Computed values

1. PuBr2 (P-3m1): r2SCAN+rVV10 nearest neighbours (Pu–Br) 2.95 Å
2. Tl3U3VS8 (R-3m, rhombohedral): r2SCAN+rVV10 nearest neighbours (V–S) 2.59 Å, nearest neighbours (U–S) 2.72 Å, nearest neighbours (Tl–S) 3.18 Å
3. RbW3Cl9 (P-3, trigonal): r2SCAN+U nearest neighbours (W–Cl) 2.42 Å, nearest neighbours (Rb–Cl) 3.42 Å
4. Hf10Sn7 (P-31m, trigonal): DFT (r2SCAN) nearest neighbours (Hf–Sn) 2.79 Å, nearest neighbours (Hf–Hf) 2.93 Å
5. TlI3 (R-3m, rhombohedral): r2SCAN+rVV10 nearest neighbours (I–I) 2.92 Å, nearest neighbours (Tl–I) 3.42 Å
6. La2CuZrO6 (P21/m, monoclinic): r2SCAN+U nearest neighbours (Cu–O) 1.98 Å, nearest neighbours (Zr–O) 2.08 Å, nearest neighbours (La–O) 2.35 Å
7. Y2Pd4InSn (P-3m1, trigonal): DFT (r2SCAN) nearest neighbours (Pd–In) 2.74 Å, nearest neighbours (Pd–Sn) 2.75 Å, nearest neighbours (Y–Pd) 2.98 Å
8. Zn2InSb2 (P-3m1, trigonal): r2SCAN+rVV10 nearest neighbours (Zn–Sb) 2.73 Å, nearest neighbours (In–Sb) 3.11 Å
9. Y2RhIrSi2 (Pmc21, orthorhombic): DFT (r2SCAN) nearest neighbours (Rh–Si) 2.44 Å, nearest neighbours (Ir–Si) 2.47 Å, nearest neighbours (Y–Si) 2.94 Å
10. Sr6As2PSe (P21/c, monoclinic): r2SCAN+rVV10 nearest neighbours (Sr–P) 2.92 Å, nearest neighbours (Sr–Se) 3.02 Å, nearest neighbours (Sr–As) 3.16 Å
11. Sr3Al2HfO9 (P-3m1, trigonal): DFT (r2SCAN) nearest neighbours (Al–O) 1.87 Å, nearest neighbours (Hf–O) 2.05 Å, nearest neighbours (Sr–O) 2.71 Å
12. K4MnAs2S8 (P2/c, monoclinic): r2SCAN+rVV10 nearest neighbours (As–S) 2.13 Å, nearest neighbours (Mn–S) 2.55 Å, nearest neighbours (K–S) 3.11 Å
13. Pb6MoO6(BO3)2 (Cmcm, orthorhombic): r2SCAN+rVV10 nearest neighbours (B–O) 1.37 Å, nearest neighbours (Mo–O) 1.77 Å, nearest neighbours (Pb–O) 2.18 Å
14. La2YCo (Pnma, orthorhombic): DFT (r2SCAN) nearest neighbours (Y–Co) 2.78 Å, nearest neighbours (La–Co) 2.85 Å
15. CoPd2Sn6 (P21/c, monoclinic): DFT (r2SCAN) nearest neighbours (Co–Sn) 2.54 Å, nearest neighbours (Pd–Sn) 2.68 Å
16. CoGa4 (Im-3m, cubic): DFT (r2SCAN) nearest neighbours (Co–Ga) 2.38 Å
17. Zn2As2O7 (C2/c, monoclinic): DFT (r2SCAN) nearest neighbours (As–O) 1.64 Å, nearest neighbours (Zn–O) 1.94 Å
18. Nb6BiSb (Pm-3, cubic): DFT (r2SCAN) nearest neighbours (Nb–Nb) 2.63 Å, nearest neighbours (Nb–Sb) 2.97 Å, nearest neighbours (Nb–Bi) 2.98 Å
19. Ba2Ga3Ge5 (P-4m2, tetragonal): DFT (r2SCAN) nearest neighbours (Ga–Ge) 2.62 Å, nearest neighbours (Ge–Ge) 2.66 Å, nearest neighbours (Ga–Ga) 2.71 Å, nearest neighbours (Ba–Ga) 3.44 Å
20. La2S3 (P21/m): r2SCAN+rVV10 nearest neighbours (La–S) 2.79 Å
21. ErIrGe (Pnma, orthorhombic): DFT (r2SCAN) nearest neighbours (Ir–Ge) 2.53 Å, nearest neighbours (Er–Ge) 2.94 Å
22. Ni5B2 (C2/c): DFT (r2SCAN) nearest neighbours (Ni–B) 1.98 Å
23. C3H14FInN2O6P2 (P-1, triclinic): r2SCAN+rVV10 nearest neighbours (N–H) 1.03 Å, nearest neighbours (H–C) 1.09 Å, nearest neighbours (H–P) 1.40 Å, nearest neighbours (P–O) 1.51 Å, nearest neighbours (H–F) 1.68 Å, nearest neighbours (In–O) 2.09 Å
24. Sr2Ag5Sn3 (Ibam): DFT (r2SCAN) nearest neighbours (Ag–Sn) 2.69 Å, nearest neighbours (Sr–Ag) 3.39 Å
25. Sr2MgAl (Fm-3m, cubic): DFT (r2SCAN) nearest neighbours (Sr–Al) 3.51 Å, nearest neighbours (Sr–Mg) 3.51 Å
26. Ca2ZrPt4Ge3 (P-4m2, tetragonal): DFT (r2SCAN) nearest neighbours (Pt–Ge) 2.45 Å, nearest neighbours (Zr–Pt) 2.68 Å, nearest neighbours (Ca–Ge) 3.13 Å
27. Dy5Co2B6 (R-3m, rhombohedral): DFT (r2SCAN) nearest neighbours (B–B) 1.78 Å, nearest neighbours (Co–B) 2.09 Å, nearest neighbours (Dy–B) 2.64 Å, nearest neighbours (Dy–Co) 2.79 Å
28. Ca3Zn (Pnma, orthorhombic): DFT (r2SCAN) nearest neighbours (Ca–Zn) 3.05 Å
29. KGaHfCl6 (P-31c): r2SCAN+rVV10 nearest neighbours (Hf–Cl) 2.46 Å, nearest neighbours (Ga–Cl) 3.01 Å, nearest neighbours (K–Cl) 3.08 Å
30. CaHfNbIr2 (I-4m2, tetragonal): DFT (r2SCAN) nearest neighbours (Ir–Ir) 2.56 Å, nearest neighbours (Hf–Ir) 2.63 Å, nearest neighbours (Nb–Ir) 2.63 Å, nearest neighbours (Ca–Ir) 3.41 Å
31. Ni5SnGe (P4/mmm, tetragonal): DFT (r2SCAN) nearest neighbours (Ni–Ge) 2.33 Å, nearest neighbours (Ni–Ni) 2.60 Å, nearest neighbours (Ni–Sn) 2.60 Å
32. C18H17NO2S (P21): r2SCAN+rVV10 nearest neighbours (H–N) 1.01 Å, nearest neighbours (C–H) 1.08 Å, nearest neighbours (C–O) 1.22 Å, nearest neighbours (C–C) 1.37 Å, nearest neighbours (C–S) 1.77 Å